Computed values

Crystal, Space group, Case, Functional, Remark, Result, experiment
LiTaO3, R3c, "LiNbO3-type structure, in shear on (0001) along [-1100], other stresses relaxed", PBEsol, not checked against measurements; the functionals may not fail in the same way; in r2SCAN an instability sets in before the peak, engineering shear strain at the peak stress 21 %, -
Mo2C (dimolybdenum carbide), Pbcn, "solute W atoms, chemical potentials bounded by the elemental phases or spontaneous vacancy formation, competing compounds not considered", r²SCAN, this method missed its lab check, "equilibrium activation energy of diffusion by Mo vacancies, from its most stable site (Mo-rich) 5.18 eV; equilibrium activation energy of diffusion by Mo vacancies, from its most stable site (C-rich) 4.92 eV", -
zinc-blende Si0.5Ge0.5, -, "C_i, an ordered alloy, charge -1, Cs symmetry, local vibrational mode: the 2nd highest of 3, mainly a stretch of Ge-C", RPBE at r2SCAN's lattice, -, "harmonic wavenumber (64-site cell, one k-point) 697 cm-1", -
gas-phase ion-pair formation e⁻ + NEt2 → NEt⁺ (rearranged) + C2H5⁻ + e⁻, -, parent molecule: diethylaminyl radical, ωB97M-V//ωB97X-D3(BJ), not checked against measurements, thermochemical threshold energy at 0 K 10.27 eV, -
gas-phase reaction Al(CH3CH(CH3)O)I2 → Al(CH3CH(CH3)O)I + I, -, -, a collision-limit estimate on ωB97M-V//PBE0-D3(BJ) with Lindemann falloff, not checked against measurements, "log10 of an upper bound on the rate constant in s⁻¹ (300 °C, in 100 Pa of N2) -13.2", -
TaSi2 (tantalum disilicide), P6_222, "F_i, F at its most stable position, relative to F2 gas", RPBE on rescaled r2SCAN geometries, not checked against measurements, solution energy (without zero-point energy) 1.34 eV; solution energy (with zero-point energy from r2SCAN) 1.39 eV, -
Langmuir–Hinshelwood reaction PtF6* + SiCl3* → PtF5* + SiCl3F* on the Si termination of PtSi(011) (axis convention b < a < c), -, -, optB88-vdW//rev-vdW-DF2, this method puts whole depositions too far uphill, reaction energy (each species adsorbed separately) -1.23 eV, -
Rh_5 cluster adsorbed on Ag(111), -, "most stable structure located, not reacted with the substrate", r2SCAN+rVV10, this method missed its lab check, binding energy per atom against isolated adatoms (positive if bound) 1.28 eV; energy to detach one atom as an isolated adatom 1.66 eV; energy per atom relative to the bulk metal 1.73 eV; binding energy per atom against free atoms (positive if bound) 4.06 eV; energy to split into adsorbed clusters of 3 and 2 atoms 2.07 eV, -
Si (silicon), -, "Co_Si, spin magnetic moments of 1 and 2 μB in charge states 0 and -1, respectively", HSE06, may be a broken-symmetry spin state, transition level above valence band (0/-1) 0.55 eV; transition level below conduction band (0/-1) 0.59 eV, "Si (Fd-3m): defect level above the valence band 0.39 eV (for Co, acceptor), defect level below the conduction band 0.52 eV (for Co, acceptor, optical)"
a-GaZnO (Ga:Zn = 2:1), -, "Ga atom (neighbours O at 1.89, 1.89 and 1.91 Å; nearest metal Ga at 2.78 Å; 1.73 Å from the defect) with the most spin in its sphere at an O vacancy (charge +1; the missing O was bonded to 2 Ga and 1 Zn; nearest metals Zn at 1.6 Å, Ga at 1.7 Å, Ga at 2.7 Å, Ga at 3.2 Å and Ga at 3.5 Å)", HSE06 on r2SCAN geometries, not checked against measurements; a learned potential made the glass; this method's Ga and In couplings were 30 to 70% too small in two measured radicals; the isotropic part lacks core polarization; this form is never the stable one in HSE06, isotropic ⁶⁹Ga hyperfine coupling 2386 MHz; principal ⁶⁹Ga hyperfine value (smallest in size) 2305 MHz; principal ⁶⁹Ga hyperfine value (middle in size) 2308 MHz; principal ⁶⁹Ga hyperfine value (largest in size) 2546 MHz, -
layer of (100)-oriented o-Hf0.5Zr0.5O2 with an amorphous SiO2 underlayer, -, Hf atom (bonded to 6 O at 1.97 to 2.30 Å; 2.1 Å from the defect's centre; 4.0 Å into the orthorhombic Hf0.5Zr0.5O2 from the interface) at an O vacancy (charge 0; 5.7 Å into the orthorhombic Hf0.5Zr0.5O2 from the interface) in a stack, HSE06 ΔSCF, atoms' shifts narrowly missed their lab check; one small model of the interface; the alloy is an ordered stand-in; the frozen core made Hf's shifts 21% too large in test molecules, core-level Hf 4f binding-energy shift (relative to the mean line inside the orthorhombic Hf0.5Zr0.5O2 without the defect) -0.79 eV, -
adsorbed HfCl4 on clean CoSi2(111) with a Si–Co–Si triple layer as the outermost layer, -, "molecular adsorption, coverage 0.91 nm⁻²", r2SCAN+rVV10, "at best metastable, as a reacted form is lower in r2SCAN+rVV10", deformation energy of the surface 0.21 eV; deformation energy of the adsorbate 2.15 eV; interaction energy of the deformed adsorbate and surface -3.53 eV; nonlocal dispersion term of the adsorption energy -0.60 eV; zero-point energy change on adsorption 0.01 eV; highest harmonic wavenumber of the adsorbate 369 cm-1, -
gas-phase ion-pair formation e⁻ + Ge(allyl)Me3 → Ge(allyl)Me2⁺ + CH3⁻ + e⁻, -, -, ωB97M-V//ωB97X-D3(BJ), not checked against measurements, thermochemical threshold energy at 0 K 9.37 eV, -
nitrogen substituting for oxygen in amorphous indium gallium zinc oxide (In:Ga:Zn = 2:1:2), -, "where the host O had one 1.82 Å bond to Ga and three bonds to In of 2.17, 2.27 and 2.31 Å", HSE06, "a learned potential made the glass; not checked against measurements, and a related check on crystals missed; a single hole may be bound too weakly; one site in one model", effective correlation energy U -0.38 eV, -
α-cristobalite SiO2(101) with 4.9 single silanols per nm², -, "gain peak (mostly the scissor of NH2 bonded to Hf) in the infrared difference spectrum (after less before, reacting groups only, field normal to the surface, 20 cm-1 line width) of the step O-HfCl3* + NH3 → O-HfCl2(NH2)* + HCl (earlier: HfCl4 binds at O-H and loses Cl as HCl), 1.6 nm² cell", r2SCAN+rVV10, not checked against measurements; the product may have lower forms, "infrared intensity gained (per cell, as that of one line of the same height) 7.3 km/mol", -
gaseous [LiBr]2, -, name: lithium bromide dimer, binary-encounter-Bethe (BEB) theory on Hartree-Fock orbitals with an ωB97M-V threshold, not checked against measurements, "electron-impact ionization rate coefficient (Maxwellian electrons, kT = 2 eV) 5.4e-16 m³/s; electron-impact ionization rate coefficient (Maxwellian electrons, kT = 3 eV) 4.2e-15 m³/s; electron-impact ionization rate coefficient (Maxwellian electrons, kT = 5 eV) 2.4e-14 m³/s; electron-impact ionization rate coefficient (Maxwellian electrons, kT = 10 eV) 1.1e-13 m³/s", -
amorphous 1:1:2 indium-gallium-zinc oxide, -, "Zn atom (bonded to 4 O; 3.94 Å from the defect) at interstitial H (charge +1; as a hydroxyl; nearest metals Zn at 2.3 Å, Zn at 2.5 Å, Ga at 2.5 Å, In at 2.9 Å and Ga at 3.0 Å)", LAK on r2SCAN geometries, such values missed their lab check; a learned potential made the glass, quadrupole coupling C_Q of ⁶⁷Zn -8.2 MHz, -
gas-phase reaction RhCp(C2H4)2 + NH3 → Rh(NH2)(C2H4)2 + CpH, -, -, PBE0-D3(BJ), not checked against measurements; the saddle lies below the separated products; the barrier from the reactants' complex may be much higher, "activation enthalpy at 298 K (one step, from separated reactants) 155.7 kJ/mol; activation entropy at 298 K and 1 bar (one step, from separated reactants) -162 J/(mol K)", -
a Si dangling bond (backed by two N and one O) near the interface of Si4O5N2 on Si(001), -, "4.1 Å into the amorphous Si4O5N2 from interface 1, total charge 0, reaction: Si-F + H2O → Si-OH + HF", HSE06 + transition-state theory with a kT/h prefactor, one path at one site in one model; an end point may not be fully relaxed; the products have a lower arrangement; not checked against measurements, log10 of the zero-point-corrected reverse rate per second (at 125 °C) 3.3; log10 of the zero-point-corrected reverse rate per second (at 400 °C) 7.4, -
gas-phase dissociative ionization e⁻ + Cu(nacnac)(CO) → Cu(CO)⁺ + nacnac + 2 e⁻, -, "nacnac: N,N'-dimethyl-2,4-pentanediiminato", B2GP-PLYP-D3(BJ)//ωB97X-D3(BJ), not checked against measurements; spin-contaminated, thermochemical threshold energy at 0 K 11.52 eV, -
gaseous IrO2Cl2, -, name: dichlorodioxoiridium, ωB97X-D3(BJ), -, zero-point energy 0.218 eV; lowest harmonic wavenumber 79 cm-1; highest harmonic wavenumber 1019 cm-1, -
gaseous TaF5(OMe2), -, -, PBE0-D3(BJ), -, shortest Ta-F distance (centre to ligand) 1.842 Å; longest Ta-F distance (centre to ligand) 1.880 Å; Ta-O distance (centre to ligand) 2.236 Å; intrinsic atomic orbital charge on the central Ta 2.21 e; Bader charge on the central Ta 3.28 e, -
amorphous In2O3, -, "In atom (bonded to 6 O at 2.10 to 2.29 Å), defect-free, quenched sample 1", r²SCAN, "such values missed their lab check, which had only other elements; a learned potential made the glass; the sign means little, as η is near 1", quadrupole coupling C_Q of ¹¹⁵In 173 MHz; field-gradient asymmetry η 0.96, -
LiMg2Ga, Fm-3m, r²SCAN geometry, LAK, -, product ρλ of resistivity and mean free path (constant mean free path) 21.0 ×10⁻¹⁶ Ω m², -